Calculated properties

r²SCAN run on InGaZnO4 (amorphous, low density, 5.53 g/cm³), In atom (with a share of the trapped electrons; neighbours O at 2.14, 2.18, 2.18 and 2.59 Å; nearest metal Zn at 2.64 Å; 2.88 Å from the defect) at an O vacancy holding one H (charge -1; as H on metal; the missing O was bonded to 1 Ga and 2 Zn; nearest metals Ga at 1.8 Å, Zn at 2.1 Å, Zn at 2.6 Å, In at 2.9 Å and Ga at 3.1 Å) (remark: such values missed their lab check, which had only other elements; a learned potential made the glass; the structure isn't a minimum in HSE06; it may ionize in a larger cell; metals trap two of the electrons, and in HSE06 such forms are almost never as stable as charge +1; includes a lasting rearrangement of the glass) finished: indium-115 quadrupolar coupling C_Q = -335 MHz, η (EFG) = 0.55
transition-state theory on optB88-vdW//r2SCAN+rVV10 (no better than guessing on published processes) run on bare tungsten(110) versus amorphous SiO2, OH coverage 4.1 nm⁻², initial uptake of Hf(NO3)4 after the inhibitor (dimethylamino)trimethylsilane (100 Pa; a layer with a one-molecule gap in each cell wherever it stays), p_precursor = 10 Pa (remark: r2SCAN+rVV10 missed its lab check on sticking probabilities; first steps on ideal surfaces, not a film's selectivity; one patch of a glass that a learned potential made; the slab has a lower form; this approach missed its lab check on selectivity; uptake on SiO2 may be too high; uptake on W(110) may be too high) finished: log10 of the uptake rate ratio of W(110) to SiO2 at 150 °C = 1.2, log10 of the uptake rate ratio of W(110) to SiO2 at 250 °C = 1.3
rev-vdW-DF2 run on SiH2F2* dissociation into SiH2F* and F* on the Si-terminated C49-TiSi2(021) surface (a < c < b) (remark: not checked against measurements) finished: reaction energy with each species adsorbed separately = -0.63 eV
DD-r2SCAN run on hexagonal GaN, Li substitutional on Ga (LiGa), total magnetization (μB): 1 for q = -1, 0 for q = -2 (remark: such values missed their lab check) finished: vertical photoluminescence energy for electron capture at charge -1 = 1.40 eV, vertical photoionization energy for electron emission from charge state -2 = 2.90 eV, E_em for hole capture at q = -2 (vertical, if radiative) = 0.79 eV, E_opt (vertical), hole photoionization to the valence band from charge -1 = 2.29 eV
r2SCAN+rVV10 run on bare tungsten(110), reaction [CH3O3S]* + MoCl5 → Cl* + [CH3O3S]MoCl4* at a full inhibitor layer of methanesulfonic acid (bound by MeSO3H → CH3SO3* + ½ H2; 6.1 per nm²), 1.48 nm² supercell (remark: not checked against measurements; from a constrained structure, not a true saddle) finished: transition-state energy relative to the separated reactants = 2.39 eV
GGA-PBEsol run on perovskite BaTiO3 with 1 Al_Ti and 1 Ta_Ti substitutions in 8 formula units, lowest-energy configuration found, zero stress, space group Cm, pseudocubic axes with a ≤ b ≤ c (remark: the same calculation in PBEsol on the r2SCAN+rVV10 structure missed its lab check) finished: ε_∞ along a = 5.80, b-axis optical permittivity = 5.80, optical dielectric constant along the c axis = 5.74
GGA-PBEsol run on bare α-Al2O3(0001), band of the rock of CH3 bonded to Si (mixed with the antisymmetric Si-C stretch of CH3 bonded to Si; the 3rd highest in wavenumber of 3 such; 2 modes per cell) at the reacting site after the step SiMe3(NMe2) → SiMe3* + NMe2*, 1.4 nm² cell (remark: not checked against measurements; the product may have lower forms; rough, from few k-points) finished: per-cell infrared absorption intensity summed over x and y in the surface plane = 9.1 km/mol
LDA run on zb-AlN supercell with Zn substituted at 18.8% of the cation positions and 6.25% of the N positions emptied to compensate, σ = 0, single SQS configuration, Al39Zn9N45 (remark: not checked against measurements) finished: ΔE vs. wurtzite (B4) = 74.1 meV per formula unit
r2SCAN+rVV10//rev-vdW-DF2 run on the reaction Al(CH3CH(CH2)CH3)2Cl* → Al(CH3CH(CH2)CH3)2* + Cl* on Al-terminated Al3Ta(110) (remark: the same calculation in rev-vdW-DF2 missed its lab check; the top lies below the separated reactants or products) finished: TS energy vs. gas-phase reactant = -1.46 eV
HSE06-D3(BJ)//r2SCAN+rVV10 with a CCSD(T) cluster correction run on α-cristobalite SiO2(101) with 4.9 F per nm², etch step (*O)SiF3 + HF(g) → *OH + SiF4(g) (HF breaking the last Si-O back bond; once the site has reacted with 2 HF), 1.63 nm² cell (remark: not checked against measurements) finished: reactant adsorption energy (negative if bound) = -0.32 eV, overall reaction energy (isolated reactants to isolated products) = -0.04 eV, energy change on forming the adsorbed products from the separated reactants = -0.41 eV, desorption energy E_des of the volatile product = 0.37 eV
HSE06 + Boltzmann transport with a constant mean free path run on CuLaSb2 (P4/nmm), DFT-r2SCAN optimised crystal structure (remark: not checked against measurements; without dispersion, so weakly bound layers or chains may lie too far apart) finished: transverse Lorentz-force magnetoresistance Δρ/ρ (mean over three axes, B × MFP = 100 T nm) = 1.6 %, transverse Lorentz-force magnetoresistance Δρ/ρ (mean over three axes, B × MFP = 1000 T nm) = 62 %, orbital Δρ_∥/ρ_0 averaged over three axes at Bℓ = 100 T·nm = 1.0 %, orbital Δρ_∥/ρ_0 averaged over three axes at Bℓ = 1000 T·nm = 23 %
r²SCAN run on amorphous ternary oxide containing indium and gallium in a mole ratio of 1 to 1, O atom (bonded to 2 In and 2 Ga; 2.82 Å from the defect) at an O vacancy (charge 0; the missing O was bonded to 1 In and 2 Ga; nearest metals Ga at 1.6 Å, In at 1.6 Å, Ga at 2.7 Å, Ga at 3.0 Å and In at 3.2 Å) (remark: not checked against measurements; a learned potential made the glass; with the core hole its sign may differ) finished: initial-state O 1s core-level binding energy shift relative to the O average in the defect-free film = -0.36 eV, initial-state O 1s core-level shift (CLS) from the same atom's binding energy in the pristine structure = -0.20 eV
ωB97X-D3(BJ) run on gaseous MgCl(NHtBu)⁺, doublet, cation of: (tert-butylamido)chloromagnesium finished: net atomic charge of magnesium in the Hirshfeld scheme = 0.75 e, net atomic charge of chlorine in the Hirshfeld scheme = -0.30 e, Hirshfeld charge on the tert-butylamido ligand = 0.55 e, Hirshfeld spin on Mg = 0.04, Hirshfeld spin on Cl = 0.00, Hirshfeld spin population on the tert-butylamido ligand = 0.96
r2SCAN+rVV10//rev-vdW-DF2 run on reaction PhEt* → cyclo[C(CHCH3)CHCHCHCHCH]* + H* on Ru(10-11), PhEt: ethylbenzene (remark: the same calculation in rev-vdW-DF2 missed its lab check) finished: energy barrier for the surface reaction from the adsorbed initial state = 0.09 eV, TS energy vs. gas-phase reactant = -3.17 eV
ωB97M-V//ωB97X-D3(BJ) run on the gas-phase dissociation HfO(OH)⁻ → Hf(OH) + O⁻ (remark: not checked against measurements) finished: dissociation energy D_0 = 7.29 eV
ωB97M-V/SMD//B3LYP-D4 run on conversion of HF and SiF3(NHSiH3) to SiF4 and SiH3(NH2) in an aqueous medium, undissociated solutes at 1 mol L⁻¹ in pure water, no explicit solvent molecules (remark: checked against only a few measurements; the continuum hydrates HF too weakly) finished: change in Gibbs energy on reaction at 25 °C = -42.2 kJ/mol, electronic energy of reaction = -36.1 kJ/mol
transition-state theory on r2SCAN+rVV10 run on non-crystalline Al2SiO5, one N2 molecule, at one cell's limiting aperture, a ring window of 4 Al, 2 Si and 6 O atoms, centered 1.95 Å from the closest atom of the undeformed glass, nearest contact N–O 2.46 Å (remark: not checked against measurements; a learned potential made the glass; bonds of the glass change; uncertain by an order of magnitude or more; a real film may be far more permeable) finished: base-10 logarithm of the gas permeability of that cell in mol/(m·s·Pa) at 25 °C in the dilute limit = -53.7, base-10 logarithm of the gas permeability of that cell in mol/(m·s·Pa) at 200 °C in the dilute limit = -39.4, base-10 logarithm of the gas permeability of that cell in mol/(m·s·Pa) at 400 °C in the dilute limit = -32.1, base-10 logarithm of the gas permeability of that cell in mol/(m·s·Pa) at 900 °C in the dilute limit = -24.7
B3LYP-D4/C-PCM with no outer waters run on neutral complex [Cr(OH)2(H2O)3] in water, square pyramidal, quintet finished: bond length R(Cr–OH) = 1.988 Å, distance from Cr to the nearest coordinated water oxygen = 2.113 Å, longest Cr–O(aqua) distance = 2.486 Å
r2SCAN+rVV10 run on Si44N62H26 model of a-SiN:H with 20% hydrogen content, reaction Si-N + NH3 → Si-NH2 + H-N of one molecule with one Si-N bond, at one 1.79 Å bond picked for a low transition state and for a low product, with the attacked Si bonded to 1 H and 3 N, and the leaving N to 1 H and 2 Si at angles of 109° and 136° to the bond, at the transition state (remark: the glass is a bond-switching model) finished: partial charge of the attacked silicon from Bader analysis = 3.01 e, atoms-in-molecules (AIM) net charge of the leaving nitrogen = -1.81 e, net Bader charge on the reacting molecule's N = -1.51 e, atoms-in-molecules (AIM) net charge of the transferred hydrogen = 0.52 e
ωB97M-V//ωB97X-D3(BJ) run on gaseous Mn(NH2NH)Cp finished: ground-state spin multiplicity = 6
LDA run on polar orthorhombic (Pca21) HfO2 with Ce on 12.5% of the cation sites, (001) film at +2% biaxial strain, one quasi-random Hf28Ce4O64 cell (remark: not checked against measurements) finished: average low-frequency dielectric constant at constant strain = 25.9, static dielectric constant perpendicular to the film plane at constant strain = 26.2, direction-averaged optical permittivity = 5.53, κ along the long axis a (static, fixed strain) = 22.7, b-axis static k value at fixed strain = 28.9, polar-axis (c) static dielectric constant, strain-clamped = 26.2
ωB97X-D3(BJ) run on gaseous ZrMeF3⁺, doublet, cation of: trifluoro(methyl)zirconium finished: Zr–C distance = 2.523 Å, distance from central Zr to ligand F = 1.856 Å, smallest C–Zr–F bond angle = 104 degrees, maximum bond angle θ(C-Zr-F) = 105 degrees, θ(F–Zr–F) = 114 degrees
r2SCAN+rVV10 run on defective WZ ZnO with an uncompensated vacancy fraction of 6.25% on the O sublattice, Zn48O45 cell at zero stress, uniform ferroelectric switching through the h-BN-like structure finished: V/N_cation at the transition state = 21.98 Å³, axial ratio c/a of the saddle-point configuration = 1.331, theoretical VBM–CBM gap (at the transition state) = 1.91 eV
r2SCAN on r2SCAN+rVV10 geometries run on clean (0001) surface of cobalt, intact adsorbed EtSH, adsorbed at a surface density of 1.19 × 10¹⁴ per cm² (remark: at best metastable, as a reacted form is lower) finished: Φ_(surface+adsorbate) = 3.66 eV
r2SCAN+rVV10//PBE0-D3(BJ) run on the gas-phase reaction Rh(acac)3 → Rh(acac)2(CH3) + CH3C(O)CHCO, acac: acetylacetonate (remark: the same calculation in ωB97M-V missed its lab check on main-group barriers; a bond opens before this saddle, over an unknown barrier) finished: enthalpy barrier at 298 K for one step = 224.5 kJ/mol
HISS run on monoclinic HfO2, interstitial Ru atom (Ru_i), total magnetization (μB): 2 for q = +4, 1 for q = +3 (remark: an unsure charge correction; the host also self-traps holes; such values missed their lab check) finished: E_em for hole capture at q = +3 (vertical, if radiative) = 0.31 eV, E_opt (vertical), hole photoionization to the valence band from charge +4 = 2.34 eV
r2SCAN+rVV10 run on (010) face of Hf0.5Zr0.5O2 in the polar o-phase (Pca2_1), polar axis c, with water at a chemical potential of -1.0 eV from a free molecule's energy at 0 K, lowest termination found (remark: not checked against measurements) finished: water coverage = 7.5 H2O per nm²
r2SCAN+rVV10 run on 2L WS2 (R-type, AbA BcB → AbA CaC sliding), biaxially strained by -4%, stacking written from the bottom layer up, anion sites capitalized (remark: not checked against measurements) finished: shear domain wall energy (Frenkel-Kontorova model) = 1.022 eV/nm, energy per unit length of a tensile strain soliton (FK model) = 1.625 eV/nm, tensile domain wall width (Frenkel-Kontorova model) = 8.42 nm
rev-vdW-DF2 run on adlayer of F atoms on Mo/Si-terminated t-MoSi2(110), surface cell area 1.25 nm² (remark: at best metastable in rev-vdW-DF2) finished: eΦ at an adsorbate coverage of 16.8 per nm² = 7.87 eV, mean atoms-in-molecules (Bader) net charge per adsorbate at 16.8 per square nanometre = -0.72 e
PBE0-D3(BJ) run on the gas-phase reaction Si(OH)2 → Si(OH) + OH (remark: not checked against measurements) finished: DH_298 (bond dissociation enthalpy) = 507.0 kJ/mol, reaction entropy at a temperature of 298 K and a pressure of 1 bar = 152 J/(mol K)
r²SCAN run on oxygen solute at the Σ7 CSL symmetric tilt boundary (321)[-111] in fcc rhodium, areal solute density 1/0.81 nm⁻² (remark: only its sign was checked against measurements; the host has moments that may be an artifact) finished: Rice-Wang strengthening energy per solute atom (positive = strengthening, negative = embrittling), solute left at its as-cleaved site = -2.20 eV, change in ideal work of separation per area, solute remaining where cleavage leaves it = -0.43 J/m²
scalar-relativistic MP2 run on an isolated pair of neutral Sc and Mo atoms, lowest electronic state found, relative to the separate atoms (remark: not checked against measurements) finished: V(r = 0.9 Å) = 180.1 eV, V(r = 1 Å) = 109.9 eV, V(r = 1.1 Å) = 67.24 eV, V(r = 1.2 Å) = 40.32 eV